{"compound": "amorphous InGaZnO4", "system": "Ga atom (bonded to 4 O; 3.96 Å from the defect) at an O vacancy holding two H (charge 0; as two H on metals; the missing O was bonded to 2 Ga and 1 Zn; nearest metals Ga at 1.9 Å, Zn at 2.1 Å, Ga at 2.5 Å, Ga at 3.1 Å and Zn at 3.4 Å)", "method": "r²SCAN", "remark": "such values missed their lab check; a learned potential made the glass", "⁷¹Ga quadrupole coupling constant (C_Q) [MHz]": 16.0, "EFG asymmetry parameter η": 0.19}